First-principles data

[r2SCAN meta-GGA] VW2Ta5C8 in No. 8, neutral W vacancy (Vac_W) (site 1 of 2), 48-atom host supercell (remark: doubtful: the average over energy may be far from the value at the Fermi level itself, and can even change the other way): near-Fermi-level density of states (DOS, window half-width ≈ 0.4 eV) = 0.323 states/eV per atom
[r2SCAN meta-GGA] Pd5Pt5Fe2 in No. 12: near-Fermi-level density of states (DOS, window half-width ≈ 0.4 eV) = 0.786 states/eV per atom, spin polarisation near the Fermi level = -17.57 %, largest on-site spin moment = 3.555 Bohr magnetons
[DFT-LDA] Pd13Te3 in No. 227, Cd-for-Pd substitution (Cd_Pd) (next to 10 Pd and 4 Te), site fraction 1/26: near-Fermi-level density of states (DOS, window half-width ≈ 0.4 eV) = 0.555 states/eV per atom
[r2SCAN meta-GGA] CuPd in No. 166, neutral Cu vacancy (V_Cu), 32-atom host supercell: near-Fermi-level density of states (DOS, window half-width ≈ 0.4 eV) = 0.548 states/eV per atom
[PBEsol+SOC] RuTiBa2O6 in No. 225: near-Fermi-level density of states (DOS, window half-width ≈ 0.4 eV) = 0.313 states/eV per atom, largest on-site spin moment = 1.300 Bohr magnetons, maximum absolute site-resolved orbital moment m_orb = 0.020 Bohr magnetons
[r2SCAN meta-GGA] TiB in Pnma, F substituting for B, 1 in 16: near-Fermi-level density of states (DOS, window half-width ≈ 0.4 eV) = 0.489 states/eV per atom
[SOGGA] La2Rh3CuGa4 in P-4m2: near-Fermi-level density of states (DOS, window half-width ≈ 0.4 eV) = 0.694 states/eV per atom
[LAK] Ag3Co5 in No. 156, Zn-for-Co substitution (Zn_Co) (site 5 of 5), 20% Zn substitution: near-Fermi-level density of states (DOS, window half-width ≈ 0.4 eV) = 0.639 states/eV per atom, spin polarisation near the Fermi level = -60.73 %, net spin magnetic moment per cell = 7.575 Bohr magnetons, largest on-site spin moment = 2.066 Bohr magnetons
[GGA-PBEsol] Ba2Zn2GeSn in No. 187, Ga-for-Sn substitution (Ga_Sn), site fraction 1/4 (remark: doubtful: the average over energy may be far from the value at the Fermi level itself, and can even change the other way): near-Fermi-level density of states (DOS, window half-width ≈ 0.4 eV) = 0.482 states/eV per atom
[WC] AlGa2Ca in No. 62: near-Fermi-level density of states (DOS, window half-width ≈ 0.4 eV) = 0.299 states/eV per atom
[GGA-PBEsol] La4SnPTe2 in P2/m, neutral Te-on-Sn antisite, 32-atom cell: near-Fermi-level density of states (DOS, window half-width ≈ 0.4 eV) = 0.423 states/eV per atom
[HSE06 hybrid DFT] L12 TaCo3 in Pm-3m, Pb substituting for Ta, 1 in 8: near-Fermi-level density of states (DOS, window half-width ≈ 0.4 eV) = 0.308 states/eV per atom
[HISS] PtNiCu2 in I4/mmm, neutral Cu vacancy, 32-atom cell (remark: doubtful: the cells may be in different spin or electronic states, so their differences needn't come from the stated change): near-Fermi-level density of states (DOS, window half-width ≈ 0.4 eV) = 0.246 states/eV per atom
[vdW-DF-C09] Bi3Ba6O2 in No. 139, neutral O self-interstitial (O_i), 33-atom host supercell: near-Fermi-level density of states (DOS, window half-width ≈ 0.4 eV) = 0.630 states/eV per atom
[GGA-PBEsol] Sc5HfCu4 in P4/mmm, Nb substituting for Hf, 1 in 4: near-Fermi-level density of states (DOS, window half-width ≈ 0.4 eV) = 0.915 states/eV per atom
[GGA-PBEsol] GaMn2Ta in No. 123, vanadium-for-Ta substitution, site fraction 1/8 (remark: doubtful): near-Fermi-level density of states (DOS, window half-width ≈ 0.4 eV) = 0.693 states/eV per atom, spin polarisation near the Fermi level = -58.84 %, net spin magnetic moment per cell = 16.46 Bohr magnetons, largest on-site spin moment = 1.340 Bohr magnetons
[HISS] IrAl3 in P63/mmc, Pd substituting for Ir, 12.5% Pd: near-Fermi-level density of states (DOS, window half-width ≈ 0.4 eV) = 0.173 states/eV per atom
[HSE06 hybrid DFT] Ni2Rh3Ir2 in No. 2: near-Fermi-level density of states (DOS, window half-width ≈ 0.4 eV) = 0.934 states/eV per atom
[r2SCAN meta-GGA] Au5SiSb in No. 123 (remark: doubtful): near-Fermi-level density of states (DOS, window half-width ≈ 0.4 eV) = 0.265 states/eV per atom
[MS2] Nb2TaSe3 in No. 155: near-Fermi-level density of states (DOS, window half-width ≈ 0.4 eV) = 0.696 states/eV per atom
[r2SCAN+rVV10] In2AuNi2 in No. 127, Zn-for-In substitution (Zn_In), site fraction 1/12: near-Fermi-level density of states (DOS, window half-width ≈ 0.4 eV) = 0.501 states/eV per atom
[GGA-PBEsol] Au3Pd2La2 in No. 12, neutral B at an interstitial site (B_i), 28-atom host supercell: near-Fermi-level density of states (DOS, window half-width ≈ 0.4 eV) = 0.520 states/eV per atom
[r2SCAN meta-GGA] GaIr7 in No. 225: near-Fermi-level density of states (DOS, window half-width ≈ 0.4 eV) = 0.776 states/eV per atom
[vdW-DF] cubic titanium trialuminide: near-Fermi-level density of states (DOS, window half-width ≈ 0.4 eV) = 0.557 states/eV per atom